Crystal  Symmetry  Method  Calculated energy gap [eV]  experiment
h-NSc  #194  HSEsol  1.4  NSc (Fm-3m): band gap 0.9 eV
Ga5InP2As4  R3  HSE06@PBE  1.2  -